compound & system & functional & remark & NQCC C_Q for ¹⁷O [MHz] \\
\hline
amorphous InGaZnO4 quenched at 270 K/ps & O atom (bonded to 1 In, 1 Ga and 2 Zn at 1.91 to 2.23 Å), sample 4, generated by quenching, no defect introduced & LAK on r2SCAN geometries & such values missed their lab check; a learned potential made the glass & -1.72 \\